* Hf₃Ti₂MoN₆ (P6̄2m, hexagonal): PBE (remark: doubtful: it includes the strain energy of another functional's geometry) formation energy referenced to the P6̄m2 phases of HfTiN₂ and HfMoN₂ -42.68 meV atom⁻¹